Simulation summary

intermetallic La₂PtCu₃ (space group Pmm2) was studied in r2SCAN meta-GGA, where its wavelength (dip in reflectance) equals 580 nm and its reflectance (dip in reflectance) equals 40 %.